Q: What does one-shot HSE06 on r2SCAN+rVV10 orbitals and geometries give for a Pca2_1 Hf₀.₅Zr₀.₅O₂ (101) slab in vacuum (8 cation layers) (c-axis polarization, Hf and Zr occupying alternate planes, 1×2 lateral cell, adsorbed OH⁻ on the positive face and H⁺ on the negative face, each at a coverage of 3 per 74 Å²) (remark: not checked against measurements; the bare film is only metastable; sensitive to the arrangement of H)?
A: The ΔIP vs. bare film (bulk VBM reference, mean of both surfaces) is -0.66 eV.